Compound, Space group, System, Functional, Result, expt.
tetragonal calcium titanium oxide perovskite, -, -, hybrid DFT (HSE06), calculated direct gap Eg^dir 3.87 eV, "CaTiO3 (orthorhombic perovskite, Pnma): smallest direct gap = 3.5 eV (Gamma-Gamma, approximate)"
Ba2Cu3GdO6, "P4/mmm, #123", -, r2SCAN+U, "mean free path at which the normalized cumulative κph reaches 0.5 at room temperature in r²SCAN+U BTE calculations 13.9 nm; four-phonon contribution to the total scattering rate of heat-carrying phonons at room temperature (BTE, r2SCAN+U) 9.0 %", -
BaMgO6SrW, "F-43m, #216", -, r2SCAN+rVV10, bulk modulus 145 GPa, -
Zr6ZnBi2, P-62m, -, linear response in r2SCAN, λ 0.21, -
silver subfluoride (Ag2F), "P-3m1, #164", -, r2SCAN+D4, bulk modulus 102 GPa, -
BIr2, "P63/mmc, #194", -, rev-vdW-DF2, mean atomic volume 11.9 Å3/atom, -
Pd2NbAl, Fm-3m, (110) surface, DFT (r2SCAN), WF 4.31 eV, -
MgO10V4, "P-1, #2", -, r2SCAN+U, "lowest optic-mode frequency ω_opt,min 104 cm⁻¹", -